bare Ru(0001) versus α-cristobalite SiO2(101) with 4.9 single silanols per nm², initial uptake of tricarbonyl(trimethylenemethane)ruthenium with no inhibitor, precursor partial pressure 10 Pa / transition-state theory on optB88-vdW//r2SCAN+rVV10 (no better than guessing on published processes) (remark: r2SCAN+rVV10 missed its lab check on sticking probabilities; first steps on ideal surfaces, not a film's selectivity; this approach missed its lab check on selectivity; uptake on Ru(0001) may be too high; uptake on hydroxylated cristobalite may be too low) / log10 relative uptake rate of Ru(0001) with respect to the hydroxylated cristobalite surface at 150 °C 10.2